DFT results

rev-vdW-DF2//r²SCAN+rVV10 run on a-SiO₂ with an OH site density of 4.1 sites/nm², NH3 adsorbed on a full inhibitor layer of (dimethylamino)trimethylsilane (bound by SiMe3(NMe2) + H* → SiC3H9* + C2H7N; 2.8 per nm²), 1.45 nm² periodic slab model (remark: r2SCAN+rVV10 missed its lab check on layers' densities and losses; one patch of a glass that a learned potential made; the slab has a lower form) finished: non-dissociative adsorption energy (negative if bound) = -0.29 eV